Simulation summary

[HSEsol] Mg31SnTe24S8 [Cm]: calculated E_gap = 2.28 eV
[HSE06] monoclinic BaMg3Ga2Ge2O10Cl2 [C2, monoclinic]: calculated E_gap = 5.62 eV
[HSE06] rhombohedral Mg6CoO7 [R-3, rhombohedral]: calculated E_gap = 4.54 eV
[HSE06] hexagonal BaAs [P-62m, hexagonal]: calculated E_gap = 0.95 eV
[HSE06] LiAlSi2O6 [C2/c]: calculated E_gap = 7.54 eV
[HSE06] rhombohedral Hf2Pt2SnGe [R3m, rhombohedral]: calculated E_gap = 1.33 eV
[HSE06] Rb2AsI5 [I4mm]: calculated E_gap = 2.61 eV
[HSE06] R-Nb2O5: calculated E_gap = 3.72 eV; vs expt.: Nb2O5 (amorphous): band gap 3.4 eV
[r²SCAN] monoclinic CsTi2W5Si14N28 [Pm, monoclinic]: calculated E_gap = 0.00 eV
[r²SCAN] hexagonal EuTa7O19 [P6322, hexagonal]: calculated E_gap = 0.74 eV
[HSEsol] triclinic Ag8HgIn8GeTe7S7 [P1, triclinic]: calculated E_gap = 1.08 eV
[HSE06] rhombohedral La6TeO12 [R-3, rhombohedral]: calculated E_gap = 4.58 eV